{"compound": "doubly ordered perovskite NaLaMgWO6", "space_group": "P21, #4", "method": "r2SCAN+U", "E_f [eV per atom]": -2.91}
{"compound": "Ba3Fe2O7", "space_group": "Ccce", "method": "r2SCAN+U", "E_f [eV per atom]": -2.33}
{"compound": "CaAgMo2O8", "space_group": "P21", "method": "r2SCAN+U", "E_f [eV per atom]": -1.97}
{"compound": "MoAs2Te2", "space_group": "P3m1, #156", "method": "optB86b-vdW", "E_f [eV per atom]": -0.13}
{"compound": "Ni6Cu3GaSi2", "space_group": "P-3m1, #164", "method": "DFT-r2SCAN", "E_f [eV per atom]": -0.29}
{"compound": "LaFe2P2", "space_group": "I4/mmm, #139", "method": "DFT-r2SCAN", "E_f [eV per atom]": -0.92}
{"compound": "Sc6GeS5", "space_group": "P6322", "method": "DFT-PBEsol", "E_f [eV per atom]": -1.83}
{"compound": "KPaP2", "space_group": "R-3m, #166", "method": "HSEsol", "E_f [eV per atom]": -1.00}
{"compound": "CoNi3Si8", "space_group": "Pm-3m, #221", "method": "DFT-r2SCAN", "E_f [eV per atom]": -0.41}
{"compound": "Nb4S", "space_group": "P4/nmm, #129", "method": "r2SCAN+D4", "E_f [eV per atom]": -0.48}
{"compound": "Sr7Sn23Sb2O32", "space_group": "P1, #1", "method": "DFT-HSE06", "E_f [eV per atom]": -1.56}
{"compound": "Lu3GeV7WO24", "space_group": "P1", "method": "DFT-HSE06", "E_f [eV per atom]": -2.68}